{"formula": "clean Ru(0001) surface", "case": "reaction Ru(dmbd)(CO)3 → Ru(dmbd)(CO)2* + CO* (Ru(dmbd)(CO)3 = tricarbonyl(2,3-dimethylbutadiene)ruthenium) at a full inhibitor layer of butanethiol (bound by BuSH → C4H9S* + ½ H2; 5.7 per nm²), A = 1.57 nm², P = 10 Pa", "xc": "transition-state theory on rev-vdW-DF2//r2SCAN+rVV10", "remark": "not checked against measurements; from a constrained structure, not a true saddle; other bonds change too; the inhibitors move aside, over an unknown barrier; the top may be a constrained point on the way into the layer; with estimated vibrations", "Arrhenius activation energy of the reaction from the adsorbed state at 250 °C [eV]": 4.15, "log10[k(250 °C)/s⁻¹] for the adsorbed precursor state reacting": -28.3, "log10 of the reactive uptake coefficient at 250 °C": -44.0}
{"formula": "gaseous WCp2H⁺", "case": "triplet, cation of: bis(cyclopentadienyl)hydridotungsten", "xc": "r2SCAN-D4//ωB97X-D3(BJ)", "remark": "the singlet is spin-contaminated, so the true gap is probably about twice this", "E(singlet) − E(triplet) [eV]": 0.22}
{"formula": "Si(100) 2×1 with both atoms of every dimer bearing one F", "case": "etch step (*Ge)(*Si)SiF2 + HF(g) → (*Si)SiF3 + *GeH (HF breaking the Si-Ge back bond; once the site has reacted with 1 F2; Ge in place of one of the site's Si neighbours), A = 1.18 nm² per surface cell", "xc": "r2SCAN+rVV10", "difference in zero-point energy between the transition state and the adsorbed state (TS minus adsorbed) [eV]": -0.11, "ZPE(TS) − ZPE(separated reactants) [eV]": -0.05, "zero-point energy change upon adsorption prior to reaction [eV]": 0.06, "zero-point vibrational energy correction to the reaction energy, separated reactants to product [eV]": 0.03}
{"formula": "amorphous 2:1:1 indium-gallium-zinc oxide", "case": "O atom (of a hydroxyl; neighbours Zn at 1.91 Å (which has 4 O), Zn at 2.00 Å (3 O); H at 0.979 Å; 0.98 Å from the defect) at interstitial H (charge -1; as a hydroxyl; nearest metals Zn at 2.5 Å, Zn at 2.6 Å, In at 2.6 Å, In at 2.8 Å and Ga at 2.8 Å)", "xc": "r2SCAN ΔSCF", "remark": "a learned potential made the glass; metals trap two of the electrons, and in HSE06 such forms are almost never as stable as charge +1; includes a lasting rearrangement of the glass; without the cell's charged background, about 0.2 eV higher per unit of positive charge", "O 1s BE shift vs. mean O BE of the defect-free film [eV]": 0.13}
{"formula": "a-In-Zn-O (cation ratio In:Zn = 5:1)", "case": "In atom (bonded to 5 O; 2.78 Å from the defect) at interstitial H (charge -1; as a hydroxyl; nearest metals In at 2.6 Å, In at 2.7 Å, In at 2.8 Å, In at 2.9 Å and In at 2.9 Å)", "xc": "r²SCAN", "remark": "not checked against measurements; a learned potential made the glass; it may ionize in a larger cell; metals trap two of the electrons, and in HSE06 such forms are almost never as stable as charge +1; includes a lasting rearrangement of the glass; without the cell's charged background, about 0.2 eV higher per unit of positive charge; with the core hole its sign may differ", "initial-state contribution to the In 1s binding energy shift from the average over In atoms in the defect-free film [eV]": 0.38, "initial-state ΔBE(In 1s) vs. the same atom without the defect [eV]": 0.13}
{"formula": "RuAl", "sg": "Pm-3m, No. 221", "case": "bound Cl–vacancy pair, with the vacancy on the Al site,, Cl neighboring 8 Ru and 6 Al, vacancy creation included, reference states: Cl2(g) for added Cl, elemental aluminum for removed Al", "xc": "r²SCAN", "remark": "not checked against measurements", "solution energy without ZPE correction [eV]": 4.33, "E_sol (with ZPE) [eV]": 4.34}
{"formula": "B-decorated Σ3(111)/[1-10] coherent twin GB in fcc-Rh", "case": "interstitial solute, areal density 3.2 nm⁻²", "xc": "LAK + Landauer transport", "remark": "the same calculation in r2SCAN missed its lab check on pure metals' clean boundaries; the solute hardly binds there; the solute's site lies off the boundary plane; may not be converged", "impurity-induced excess boundary resistance (resistance × area) [fΩ m²]": 0.0751, "areal resistance [fΩ m²]": 0.142, "mean probability of electron backscattering at the interface [%]": 24.1, "Landauer conductance per unit cross-sectional area [×10¹⁵ S/m²]": 1.695}
{"formula": "amorphous 5:1:6 indium-gallium-zinc oxide", "case": "O atom (bonded to 1 In, 1 Ga and 2 Zn; 3.58 Å from the defect) at an O vacancy holding one H (charge +1; as H on metal; the missing O was bonded to 2 In and 2 Zn; nearest metals Zn at 1.9 Å, In at 2.0 Å, In at 2.2 Å, Zn at 2.4 Å and Zn at 3.0 Å)", "xc": "LAK on r2SCAN geometries", "remark": "such values missed their lab check; a learned potential made the glass", "nuclear quadrupole coupling constant C_Q of ¹⁷O [MHz]": -2.14}
{"formula": "interstitial H in amorphous Ga-Zn oxide (Ga:Zn = 1:1)", "case": "162-atom sample no. 8, Fermi level at the conduction band minimum, against ½H2", "xc": "HSE06 (relaxed in HSE06)", "remark": "a learned potential made the glass; the activation energy is too high, to judge by measurements", "ΔE_f(min) + ΔE_m(long-range) for charge state +1 [eV]": 0.72}
{"formula": "Ge(100)-(2×1), with one H on each dimer atom", "case": "band of the Ge-H stretch of GeH bonded to three Ge (one mode per cell) at the reacting site before the step Ge-H* + SiMe3(NMe2) → Ge-NMe2* + SiHMe3, 1.3 nm² cell", "xc": "r2SCAN+rVV10", "⟨d⟩ of the stretching bonds [Å]": 1.541, "longitudinal interatomic force constant (Cartesian IFC) of the bond [eV/Å²]": 15.0}
{"formula": "anion fragmentation (Al(SiH3)3⁻ → Al(SiH3)2 + SiH3⁻, gas phase)", "xc": "ωB97M-V//ωB97X-D3(BJ)", "remark": "not checked against measurements", "reaction energy for dissociation at 0 K [eV]": 2.90}
{"formula": "alpha-quartz SiO2", "case": "Cu substituting for Si (CuSi), charge -2, spin 1/2, about C2 symmetry, nucleus: Cu with 4 O at 1.87 to 1.93 Å, part of the defect and with the most spin", "xc": "PBEsol on HSE06 geometries", "net unpaired spin inside the atomic Voronoi polyhedron [electrons]": 0.672}
{"formula": "cluster of 4 Cu atoms on the clean β-Mo2N(001) surface", "case": "energetically preferred 3D or upright adsorption geometry", "xc": "PBEsol", "remark": "the heaped form may be barely stable, or a saddle", "r_min(Cu-Cu) within the cluster [Å]": 2.32, "distance to the nearest surface N atom [Å]": 1.93, "cluster charge by Bader (QTAIM) partitioning [e]": -0.05, "μ_spin(cluster), Hirshfeld [Bohr magnetons]": 0.0, "cluster–substrate binding energy excluding the relaxation of the detached cluster (positive = bound) [eV]": 6.85}
{"formula": "gaseous V(OMe)⁻", "case": "anion of: methoxovanadium", "xc": "ωB97M-V//ωB97X-D3(BJ)", "ground-state multiplicity": 4}
{"formula": "SiBr4 adsorbed on amorphous HfO2 with 6.7 OH per nm²", "case": "coverage 0.84 per nm², reacted: split into SiBr3 (on O) and Br (on Hf), 1 Br-Si bond opened", "xc": "ωB97M-V//r2SCAN+rVV10", "remark": "not checked against measurements; one small patch, and a learned potential made the glass; other products may be lower", "reactive chemisorption energy, gas-phase reference (negative = exothermic) [eV]": -2.51}
{"formula": "CH3 adsorbed on the Al-terminated (001) face of θ-CuAl2 after copper preadsorption to 21.9 atoms per nm²", "case": "lateral cell area: 1.46 nm²", "xc": "optB88-vdW//rev-vdW-DF2", "remark": "the same calculation in rev-vdW-DF2 missed its lab check on clean surfaces; the surface itself rearranges; the layer rearranges into a lower form than its reference; the layer has a lower arrangement that the search missed; the layer is metastable", "E_ads (negative if bound) [eV]": -1.19, "ΔE_ads relative to the clean surface (positive = weaker adsorption) [eV]": 1.11}
{"formula": "gaseous Sb(NMe2)", "case": "name: (dimethylamido)antimony", "xc": "B2GP-PLYP-D3(BJ)//ωB97X-D3(BJ)", "remark": "the singlet is spin-contaminated, so the true gap may differ much; a ground state's spin is unsure", "E(singlet) − E(triplet) [eV]": 0.13}
{"formula": "amorphous InGaZnO4", "case": "O atom (bonded to 3 In and 1 Ga; to 2 In and 1 Ga without the defect; 2.78 Å from the defect) at interstitial H (charge -1; as H on metal; nearest metals Zn at 1.8 Å, In at 2.0 Å, Ga at 2.8 Å, Ga at 3.1 Å and In at 3.2 Å)", "xc": "r²SCAN", "remark": "such values missed their lab check; a learned potential made the glass; usually not the lowest form at this charge", "nuclear quadrupole coupling constant C_Q of ¹⁷O [MHz]": -3.96, "quadrupolar asymmetry parameter η_Q": 0.42}
{"formula": "the reaction cyclo[C(CHCH)CHCHCHCH]* → cyclo[C(CHCH)CCHCHCH]* + H* on Ir(211)", "xc": "rev-vdW-DF2", "breaking C-H bond distance at the TS [Å]": 1.47, "magnitude of the imaginary frequency at the transition state in the rigid-slab approximation [1/cm]": 793, "net Bader charge on the adsorbate in the activated complex [e]": -0.50, "ZPE correction to E_a,fwd [eV]": -0.18}
{"formula": "wurtzite ZnO", "sg": "P63mc, No. 186", "case": "F-vacancy pair (FO–VZn), charge 0, spin 1/2, about C1 symmetry, nucleus: O with 4 Zn at 1.95 to 1.99 Å, 3.01 Å from the atom with the most spin", "xc": "r2SCAN on HSE06 geometries", "remark": "in a test radical the isotropic part was over 25% off the all-electron value", "¹⁷O Fermi contact term [MHz]": -4.45, "¹⁷O dipolar hyperfine coupling T (A∥ = a_iso + 2T) [MHz]": -7.41}
{"formula": "rutile SnO2", "case": "Fe substituting for Sn (FeSn), charge -1, spin 5/2, about D2h symmetry, nucleus: O with 2 Sn at 2.03 to 2.04 Å and 1 Fe at 2.04 Å, 2.04 Å from the atom with the most spin, mean of 4 alike", "xc": "PBEsol on HSE06 geometries", "¹⁷O Fermi contact term [MHz]": -11.6, "¹⁷O dipolar hyperfine coupling T (A∥ = a_iso + 2T) [MHz]": -2.11, "quadrupolar coupling constant χ of oxygen-17 [MHz]": 5.43, "net unpaired spin inside the atomic Voronoi polyhedron [electrons]": 0.133}
{"formula": "rhombohedral Bi2Te3", "sg": "R-3m, No. 166", "case": "C at an interstitial site (C_i)", "xc": "HSE06", "remark": "a lower state may be missing; spin-orbit coupling matters here, and is left out; this method missed its lab check", "transition level (2+/2-) above E_v [eV]": 0.34, "transition level (2+/2-) below E_c [eV]": 0.49}
{"formula": "gas-phase reaction Al(CH3CH(CH2)CH3)2I → Al(CH3CH(CH2)CH3)I + CH3CH(CH2)CH3", "xc": "ωB97M-V//PBE0-D3(BJ)", "remark": "not checked against measurements", "molar reaction enthalpy at 298 K [kJ mol⁻¹]": 334.0}
{"formula": "a-In-Ga-O (cation ratio In:Ga = 1:2)", "case": "O atom (bonded to 2 In and 1 Ga; 3.16 Å from the defect) at an O vacancy holding one H (charge +1; as H on metal; the missing O was bonded to 2 In and 1 Ga; nearest metals Ga at 1.9 Å, In at 2.2 Å, In at 2.4 Å, Ga at 3.0 Å and Ga at 3.4 Å)", "xc": "r²SCAN", "remark": "not checked against measurements; a learned potential made the glass; without the cell's charged background, about 0.2 eV higher per unit of positive charge; with the core hole its sign may differ", "initial-state contribution to the O 1s binding energy shift from the average over O atoms in the defect-free film [eV]": -0.11, "initial-state ΔBE(O 1s) vs. the same atom without the defect [eV]": 0.07}